C<sub>16</sub>H<sub>12</sub>N<sub>4</sub>S<sub>2</sub> (P-1, no. 2) by r2SCAN meta-GGA => r2SCAN band gap without spin-orbit coupling 1.88 eV
Ac<sub>2</sub>MnNpO<sub>8</sub> (P-1, no. 2) by r2SCAN meta-GGA => NN Mn–O separation 1.86 Å, NN Np–O separation 1.90 Å, NN Ac–O separation 2.42 Å
CoPd2 (I4/mmm) by r2SCAN meta-GGA (remark: metallic, and in good metals electrons carry most of the heat) => κ<sub>e</sub> at 300 K (Wiedemann–Franz, PBEsol) 240 W/(m·K), K/G 2.51, longitudinal sound velocity 4.98 km s⁻¹, transverse speed of sound 2.54 km s⁻¹, average elastic wave velocity v<sub>m</sub> 2.85 km s⁻¹, Debye temperature 353 K, minimal lattice thermal conductivity (k<sub>min</sub>) 0.97 W/(m·K)
RbTcO<sub>3</sub> (P-1, no. 2) by r2SCAN meta-GGA => electron density-of-states effective mass 9.0 m_e, effective conduction band density of states (300 K) 6.8e+20 per cm³, splitting between the lowest CB and the next like-spin CB 0.41 eV, hole effective mass 3.0 m_e, m<sub>dh</sub>* 5.8 m_e, valence band effective density of states N<sub>v</sub> at 300 K 3.5e+20 per cm³
C<sub>7</sub>H<sub>4</sub>CuNS<sub>2</sub> (I-4, no. 82) by r2SCAN+rVV10 => magnitude of the Cu quadrupole coupling constant 52.9 MHz, Cu NQR frequency ν<sub>NQR</sub> (highest line) 27.6 MHz
Sc<sub>2</sub>Zr<sub>3</sub>Ru<sub>2</sub> (C2/m, no. 12) by r2SCAN meta-GGA => R at λ = 450 nm 51 %, R at λ = 550 nm 50 %, R at λ = 633 nm 53 %, R at λ = 650 nm 54 %
MgAg<sub>6</sub>Ga<sub>2</sub> (C2/m, no. 12) by r2SCAN meta-GGA => C<sub>46</sub> -2.4 GPa
Ca<sub>2</sub>MnScO<sub>6</sub> (P2<sub>1</sub>/c, no. 14) by r2SCAN+U => normalized volume derivative of the magnetic moment, (V/M)(dM/dV) 1.36, inverse volume compressibility 154 GPa